Simulation summary

Calculations on the (11-20) surface of CoNi2Cu (space group R-3m) (7.4 Å film) with r2SCAN meta-GGA yield an average nearest-neighbor distance of 2.379 Å, a film thickness (nucleus to nucleus) of 6.154 Å and a shortest nearest-neighbor distance of 2.341 Å.

Calculations on the (100) tetragonal Cs1 Cu1 Na2 S2 surface (space group I4/mmm, No. 139) (film thickness 7.4 Å) with GGA-PBEsol yield an average nearest-neighbor distance of 2.517 Å, a film thickness (nucleus to nucleus) of 5.309 Å and a shortest nearest-neighbor distance of 2.090 Å.

Calculations on the (11-20) rhombohedral As2 Ga1 In1 surface (space group R-3m, No. 166) (film thickness 7.7 Å) with r2SCAN meta-GGA yield an average nearest-neighbor distance of 2.605 Å, a film thickness (nucleus to nucleus) of 6.786 Å and a shortest nearest-neighbor distance of 2.473 Å.

With r2SCAN meta-GGA, we obtain for the (101) surface of Ta3IrRh2 (space group P4/mmm) (5.5 Å film) an average nearest-neighbor distance of 2.634 Å, a film thickness (nucleus to nucleus) of 4.498 Å and a shortest nearest-neighbor distance of 2.621 Å.